Simulation summary

When TaSe5 (Cmcm) (NSP calculation) is calculated with r2SCAN+D4, the density is 6.34 g/cm³ and the density of states at the Fermi level is 0.244 per eV per atom.

We ran r²SCAN on CuLuO2 (R-3m) and found that its density is 9.56 g/cm³ and its cohesive energy is 5.74 eV atom⁻¹.

When ZnAs2 (I4122) is calculated with r2SCAN+rVV10, the density is 5.65 g/cm³, the energy above the lowest-energy combination of other phases is 66 meV/atom and the cohesive energy is 2.73 eV atom⁻¹. In the lab, ZnAs2 (orthorhombic) shows a density of 5.08 g/cm³.

We ran HSE on Cr7FeMn16O32 (P-1) and found that its density is 4.93 g/cm³ and its energy above the lowest-energy combination of other phases is 11 meV/atom.

We ran r2SCAN0 on Zr7MnBa8O24 (Pm-3m) and found that its density is 6.32 g/cm³ and its energy above the lowest-energy combination of other phases is 22 meV/atom.

We ran r²SCAN on rhombohedral GaF3 and found that its density is 4.56 g/cm³ and its cohesive energy is 4.27 eV atom⁻¹. In experiments on it, the density is 4.47 g/cm³ (rhombohedral) and the cohesive energy is 4.35 eV per atom (heats of formation).

When hexagonal CuSe is calculated with r²SCAN, the density is 5.96 g/cm³, the energy above the lowest-energy combination of other phases is 22 meV/atom, the cohesive energy is 3.40 eV atom⁻¹ and the density of states at the Fermi level is 0.29 per eV per atom. Measurements on it find a density of 5.99 g/cm³ (298 K) and a cohesive energy of 603 kJ/mol (heats of formation).

When EuSr3O4 (Cmmm) is calculated with r2SCAN+rVV10, the density is 5.94 g/cm³, the energy above the lowest-energy combination of other phases is 18 meV/atom, the cohesive energy is 5.50 eV atom⁻¹ and the density of states at the Fermi level is 0.21 per eV per atom.

We ran r2SCAN+U on NiMgGe2O6 (R3) and found that its density is 5.57 g/cm³ and its energy above the lowest-energy combination of other phases is 16 meV/atom.

When MoVLiO6 (Cm) is calculated with r2SCAN+rVV10, the density is 4.05 g/cm³, the energy above the lowest-energy combination of other phases is 9 meV/atom and the cohesive energy is 5.64 eV atom⁻¹.

When WZnO4 (P2/c) is calculated with r2SCAN+U, the density is 7.91 g/cm³ and the energy above the lowest-energy combination of other phases is -52 meV/atom. When WZnO4 (P2/c) is measured, the density is 7.87 g/cm³.

We ran r2SCAN+rVV10 on Bi2O2Te (I4/mmm) and found that its density is 9.58 g/cm³, its energy above the lowest-energy combination of other phases is -32 meV/atom and its cohesive energy is 3.68 eV atom⁻¹.

We ran r2SCAN+rVV10 on RuInO4 (P21/c) and found that its density is 6.67 g/cm³, its energy above the lowest-energy combination of other phases is 8 meV/atom and its cohesive energy is 4.87 eV atom⁻¹.

When ordered Sc0.5Ga0.5N (Pmc21) is calculated with r²SCAN, the density is 4.63 g/cm³, the energy above the lowest-energy combination of other phases is 200 meV/atom and the cohesive energy is 5.33 eV atom⁻¹.

When LaSc7Cr8Te8O48 (P-1) is calculated with r2SCAN+U, the density is 5.35 g/cm³ and the energy above the lowest-energy combination of other phases is 33 meV/atom.

When higher manganese silicide Mn4Si7 is calculated with GGA-PBEsol, the density is 5.42 g/cm³ and the energy above the lowest-energy combination of other phases is -9 meV/atom. Measurements on it find a density of 5.186 g/cm³ (tetragonal Mn4Si7 type).